DFT results

At the PBEsol level, CaCoRuGe2 (space group I-4m2) shows a V/N of 17 Å^3/atom. At the MACE-MPA-0 (machine-learned potential) level, Mg2RuIn (space group P63/mmc) shows an arithmetic mean of the Voigt and Reuss shear moduli of 26.29 GPa, an E_Hill of 70.25 GPa, an elastic constant C11 of 130.7 GPa, an elastic constant C12 of 98.47 GPa, an elastic constant C13 of 21.34 GPa and an elastic constant C33 of 119.8 GPa. According to LDA, Ca6Se3O2 (space group C2/m) has a V/N of 22 Å^3/atom. According to r²SCAN, GaAl2P3 (space group P3m1) (remark: without LO-TO splitting) has a highest-frequency Γ mode without LO–TO splitting of 452 cm⁻¹.